{"compound": "GeHfNZr", "space_group": "#160", "method": "PET-MAD-S 1.6 (machine-learned potential)", "lowest q = 0 optical phonon frequency ν_opt (minus sign if imaginary) [cm-1]": 120.9}
{"compound": "SiC", "space_group": "Pm", "system": "on the lattice of GeC", "method": "PBE", "average nearest-neighbor distance [Å]": 1.809}